We ran r²SCAN with semicore states on an O atom (bonded to 1 In, 1 Ga and 2 Zn at 1.84 to 2.49 Å) in amorphous InGaZnO_x (In/Ga/Zn molar ratio 4/2/3) (defect-free, quenched sample 1) (remark: such values missed their lab check; a learned potential made the glass; the sign means little, as η is near 1) and found that its oxygen-17 quadrupolar coupling C_Q is 2.81 MHz.
When an O atom (bonded to 1 Ga and 3 Zn; 3.17 Å from the defect) at an O vacancy (charge +2; the missing O was bonded to 3 In and 1 Zn; nearest metals Zn at 1.7 Å, In at 2.2 Å, In at 2.3 Å, Ga at 3.1 Å and Ga at 3.3 Å) in amorphous InGaZnO4 is calculated with HSE06 on r²SCAN geometries (remark: such values missed their lab check; a learned potential made the glass; includes a lasting rearrangement of the glass), the oxygen-17 quadrupolar coupling C_Q is -3.29 MHz.
We ran HSE06 on r²SCAN geometries on an O atom (bonded to 1 In, 1 Ga and 1 Zn; 3.91 Å from the defect) at an O vacancy (charge 0; the missing O was bonded to 2 In and 1 Ga; nearest metals Ga at 1.5 Å, In at 1.8 Å, Zn at 3.2 Å, In at 3.3 Å and Zn at 3.4 Å) in amorphous In-Ga-Zn oxide (In:Ga:Zn = 5:1:6) (remark: such values missed their lab check; a learned potential made the glass; includes a lasting rearrangement of the glass) and found that its oxygen-17 quadrupolar coupling C_Q is -4.94 MHz.
When an O atom (bonded to 1 In, 1 Ga and 2 Zn; 2.85 Å from the defect) at interstitial H (charge +1; as a hydroxyl; nearest metals Zn at 2.3 Å, Ga at 2.4 Å, Ga at 2.7 Å, Zn at 2.8 Å and Zn at 3.2 Å) in amorphous InGaZnO_x (In/Ga/Zn molar ratio 1/1/4) is calculated with LAK on r²SCAN geometries (remark: such values missed their lab check; a learned potential made the glass; includes a lasting rearrangement of the glass), the oxygen-17 quadrupolar coupling C_Q is -2.10 MHz.
We ran r²SCAN on an O atom (bonded to 1 Ga and 2 Zn; 3.15 Å from the defect) at an O vacancy (charge 0; the missing O was bonded to 1 Ga and 2 Zn; nearest metals Zn at 1.4 Å, Ga at 1.5 Å, Zn at 2.2 Å, Ga at 3.2 Å and Ga at 3.5 Å) in amorphous Ga-Zn oxide (Ga:Zn = 1:2) (remark: such values missed their lab check; a learned potential made the glass) and found that its oxygen-17 quadrupolar coupling C_Q is 5.22 MHz and its asymmetry ηQ of the quadrupole coupling tensor is 0.11.
We ran LAK on r²SCAN geometries on an O atom (bonded to 4 In at 2.14 to 2.38 Å) in amorphous InGaZnO_x (In/Ga/Zn molar ratio 2/2/1) (defect-free, quenched sample 4) (remark: such values missed their lab check; a learned potential made the glass) and found that its oxygen-17 quadrupolar coupling C_Q is 1.54 MHz.
We ran HSE06 on r²SCAN geometries on an O atom (bonded to 1 In and 3 Zn; 3.42 Å from the defect) at an O vacancy holding one H (charge +1; as H on metal; the missing O was bonded to 1 In and 3 Zn; nearest metals Zn at 2.0 Å, Zn at 2.0 Å, In at 2.4 Å, Zn at 2.4 Å and Zn at 3.2 Å) in amorphous In-Zn-O with In:Zn = 1:3 (remark: such values missed their lab check; a learned potential made the glass) and found that its oxygen-17 quadrupolar coupling C_Q is 2.19 MHz.
When an O atom (bonded to 4 In; 3.34 Å from the defect) at interstitial H (charge -1; as H on metal; nearest metals In at 1.9 Å, In at 2.0 Å, In at 2.8 Å, In at 2.8 Å and In at 3.3 Å) in amorphous In2O3 is calculated with LAK on r²SCAN geometries (remark: such values missed their lab check; a learned potential made the glass; usually not the lowest form at this charge), the oxygen-17 quadrupolar coupling C_Q is 2.04 MHz.
When an O atom (bonded to 4 In; 3.12 Å from the defect) at an O vacancy (charge +2; the missing O was bonded to 3 In and 1 Zn; nearest metals In at 2.5 Å, In at 2.5 Å, In at 2.6 Å, Zn at 2.7 Å and In at 3.3 Å) in amorphous InGaZnO_x (In/Ga/Zn molar ratio 10/1/1) is calculated with HSE06 on r²SCAN geometries (remark: such values missed their lab check; a learned potential made the glass), the oxygen-17 quadrupolar coupling C_Q is -2.21 MHz.
We ran LAK on r²SCAN geometries on an O atom (bonded to 2 In and 2 Zn; 3.05 Å from the defect) at an O vacancy holding two H (charge +2; as one H on metal and a hydroxyl; the missing O was bonded to 2 In and 2 Zn; nearest metals Zn at 1.8 Å, In at 2.1 Å, In at 2.4 Å, Zn at 3.0 Å and Ga at 3.4 Å) in amorphous InGaZnO_x (In/Ga/Zn molar ratio 1/1/2) (remark: such values missed their lab check; a learned potential made the glass) and found that its oxygen-17 quadrupolar coupling C_Q is -2.29 MHz.
We ran HSE06 on r²SCAN geometries on an O atom (bonded to 4 In; 3.62 Å from the defect) at interstitial H (charge -1; as a hydroxyl; nearest metals Ga at 2.4 Å, In at 2.6 Å, In at 2.7 Å, In at 2.8 Å and In at 3.2 Å) in amorphous InGaZnO_x (In/Ga/Zn molar ratio 4/1/1) (remark: such values missed their lab check; a learned potential made the glass; metals trap two of the electrons, and in HSE06 such forms are almost never as stable as charge +1; includes a lasting rearrangement of the glass) and found that its oxygen-17 quadrupolar coupling C_Q is -2.35 MHz.
When an O atom (bonded to 3 Ga; 2.71 Å from the defect) at interstitial H (charge -1; as H on metal; nearest metals Ga at 1.5 Å, Ga at 2.3 Å, Ga at 3.0 Å, Ga at 3.4 Å and Ga at 3.5 Å) in amorphous Ga2O3 is calculated with r²SCAN (remark: such values missed their lab check; a learned potential made the glass; usually not the lowest form at this charge; includes a lasting rearrangement of the glass; the sign means little, as η is near 1), the oxygen-17 quadrupolar coupling C_Q is -4.63 MHz and the asymmetry ηQ of the quadrupole coupling tensor is 0.96.
We ran r²SCAN on an O atom (bonded to 2 In and 2 Zn; 3.27 Å from the defect) at an O vacancy (charge 0; the missing O was bonded to 2 In and 2 Zn; nearest metals In at 2.0 Å, Zn at 2.0 Å, Zn at 2.1 Å, In at 2.4 Å and Zn at 3.4 Å) in amorphous In-Zn-O with In:Zn = 1:2 (remark: such values missed their lab check; a learned potential made the glass; it may ionize in a larger cell; the sign means little, as η is near 1) and found that its oxygen-17 quadrupolar coupling C_Q is -1.18 MHz and its asymmetry ηQ of the quadrupole coupling tensor is 0.94.
We ran HSE06 on r²SCAN geometries on an O atom (bonded to 1 In, 1 Ga and 1 Zn; 2.86 Å from the defect) at an O vacancy (charge 0; the missing O was bonded to 3 Ga; nearest metals Ga at 1.4 Å, Ga at 1.6 Å, Ga at 2.1 Å, Ga at 2.8 Å and Ga at 3.4 Å) in amorphous InGaZnO_x (In/Ga/Zn molar ratio 1/4/1) (remark: such values missed their lab check; a learned potential made the glass) and found that its oxygen-17 quadrupolar coupling C_Q is 4.18 MHz.
When an O atom (bonded to 2 In and 1 Ga at 1.84 to 2.26 Å) in amorphous InGaZnO_x (In/Ga/Zn molar ratio 1/2/1) (defect-free, quenched sample 2) is calculated with LAK on r²SCAN geometries (remark: such values missed their lab check; a learned potential made the glass; the sign means little, as η is near 1), the oxygen-17 quadrupolar coupling C_Q is -3.70 MHz.
We ran LAK on r²SCAN geometries on an O atom (bonded to 1 In and 2 Ga at 1.82 to 2.16 Å) (the lower in coupling of 2 such) in amorphous In-Ga-O with In:Ga = 1:1 (defect-free, quenched sample 1) (remark: such values missed their lab check; a learned potential made the glass) and found that its oxygen-17 quadrupolar coupling C_Q is 4.44 MHz.